Computed values

According to LDA (VWN), Rh4Pt5 (space group I4/mmm) has a density of states N(E) averaged over approximately E_F ± 0.4 eV of 1.627 states/eV per atom. At the HSE06 level, Ag4Al7(001) surface (space group C2/m) (13.1 Å film) shows a density of states N(E) averaged over approximately E_F ± 0.2 eV of 0.306 states/eV per atom.